| compound | symmetry | method | E_f [eV/atom] |
|---|---|---|---|
| Ga3PdBa | Cmcm | DFT (r2SCAN) | -0.62 |
| Ti2CeO5 | P-1 | r²SCAN+U | -3.42 |
| AlZn2Ca8 | Immm | DFT (r2SCAN) | -0.06 |
| Mg5Al2Sb6 | Pbam | r²SCAN+rVV10 | -0.31 |
| Ca2NaBr5 | Cmcm | r²SCAN+rVV10 | -2.12 |
| Ir5Mn2Cr | Pbam | DFT (r2SCAN) | -0.28 |
| Au4Cu2Ca3 | C2/m | DFT (r2SCAN) | -0.59 |
| In3Mg2Ca3 | Immm | DFT (r2SCAN) | -0.39 |
| Yb4Pb3O12 | P-1 | DFT (r2SCAN) | -2.32 |
| HfNiRhCu | Pmmm | DFT (r2SCAN) | -0.56 |
| Fe2OF3 | Cmcm | r²SCAN+U | -2.28 |
| Sr2Pd6InSi | C2/m | DFT (r2SCAN) | -0.64 |
| Ba2Mg6Ge3 | P-62m | DFT (r2SCAN) | -0.40 |
| Bi2NiFeTi2 | I-42d | DFT (r2SCAN) | -0.21 |
| Hg2CuLiBr6 | P1 | r²SCAN+rVV10 | -0.73 |
| NaMn7O12 | Im-3 | r²SCAN+U | -1.98 |
| In5Pt4La2 | Fmmm | DFT (r2SCAN) | -0.76 |
| PtBaGe2Si | I4mm | DFT (r2SCAN) | -0.65 |
| Mo2NbTi8 | C2/m | DFT (r2SCAN) | 0.00 |
| ZrGeTe3Se | Cmc2_1 | r²SCAN+rVV10 | -0.67 |
| BiYCa | I4/mmm | r²SCAN+rVV10 | -0.85 |
| Sr2Cr3O8 | P-1 | r²SCAN+U | -2.49 |
| Cs3AsCl6 | P2_1/c | r²SCAN+rVV10 | -1.76 |
| ordered RuGe0.5Si0.5 | Fm-3m | DFT (r2SCAN) | -0.41 |
| Fe4NbMg | F-43m | DFT (r2SCAN) | 0.02 |
| C12H8F2N2O2 | P-1 | r²SCAN+rVV10 | -0.32 |
| VTi3 | Cmcm | DFT (r2SCAN) | -0.01 |
| HgCuAgGeTe4 | I-4 | r²SCAN+rVV10 | -0.10 |
| Ga4IrRhLa2 | Amm2 | DFT (r2SCAN) | -0.80 |
| Tl6SnBr8 | R-3 | r²SCAN+rVV10 | -0.90 |
| V5Ru6Ir | Immm | DFT (r2SCAN) | -0.29 |
| MnGa2I6Cl2 | C2/m | r²SCAN+U+rVV10 | -0.81 |